DFT results

an O vacancy near the interface of monoclinic HfO2(001) on amorphous SiO2, 2.6 Å into the monoclinic HfO2 from interface 2, at a site bonded to 4 Hf; r2SCAN meta-GGA (remark: one site in one model; the same calculation in HSE06 missed its lab check); transition level above valence band of monoclinic HfO2 (+2/+1) 3.07 eV; transition level above valence band of monoclinic HfO2 (+1/0) 3.30 eV